- Si6C5Ge [P3m1]: DFT-LDA density of states within about 0.4 eV of the Fermi level 0.166 states/eV per atom
- rhombohedral NiPtSi4 [R-3m]: DFT (PBEsol) density of states within about 0.4 eV of the Fermi level 0.273 states/eV per atom
- trigonal TiNb5N6 [P-3m1]: DFT-LDA density of states within about 0.4 eV of the Fermi level 0.468 states/eV per atom
- HfNbTi2O8 [Cmm2]: optB88-vdW (remark: doubtful) density of states within about 0.4 eV of the Fermi level 0.343 states/eV per atom, spin polarisation near the Fermi level 40.58 %
- trigonal VTiZrN3 [P-3m1], P-3m1 ordering, 33% unlike pairs: rSCAN density of states within about 0.4 eV of the Fermi level 0.544 states/eV per atom
- SrV2 [P4332]: r2SCAN meta-GGA (remark: not the ground state) density of states within about 0.4 eV of the Fermi level 1.095 states/eV per atom, spin polarisation near the Fermi level 21.78 %, largest spin moment on one atom 1.003 μB
- hexagonal Ir3LaGeSi [P63/mmc]: RPBE density of states within about 0.4 eV of the Fermi level 0.284 states/eV per atom
- B2 ZnNi: AM05 (remark: doubtful: the average over energy may be far from the value at the Fermi level itself, and can even change the other way) density of states within about 0.4 eV of the Fermi level 0.504 states/eV per atom
- orthorhombic Mo2TiWS8 [Pmm2]: rev-vdW-DF2 density of states within about 0.4 eV of the Fermi level 0.306 states/eV per atom
- hexagonal W3NbS8 [P-6m2], under uniaxial strain of -2% in the [0001] direction: GFN1-xTB (tight binding) density of states within about 0.4 eV of the Fermi level 0.259 states/eV per atom, energy relative to the unstrained cell 2.028 meV/atom, uniaxial stress, positive in tension -1.965 GPa
- rhombohedral Sb10Se3 [R-3m]: r²SCAN+rVV10 density of states within about 0.4 eV of the Fermi level 0.160 states/eV per atom
- orthorhombic OsC2 [Pmmn]: DFT (PBEsol) density of states within about 0.4 eV of the Fermi level 0.315 states/eV per atom
- rhombohedral Ge3Ga2Se6 [R3m]: rev-vdW-DF2 density of states within about 0.4 eV of the Fermi level 0.215 states/eV per atom
- tetragonal CuLa2Ba2O6 [I4/mmm]: DFT (PBEsol) (remark: doubtful) density of states within about 0.4 eV of the Fermi level 0.098 states/eV per atom
- monoclinic Ni5S8 [C2/m], +2% biaxial strain in (001), no Poisson relaxation: DFT (PBE) density of states within about 0.4 eV of the Fermi level 0.590 states/eV per atom, energy relative to the unstrained cell 5.312 meV/atom, mean in-plane stress, positive in tension 2.817 GPa
- trigonal Sn2Si4C3Ge3 [P3m1], +3.6% biaxial strain in (0001), no Poisson relaxation: DFT-LDA density of states within about 0.4 eV of the Fermi level 0.172 states/eV per atom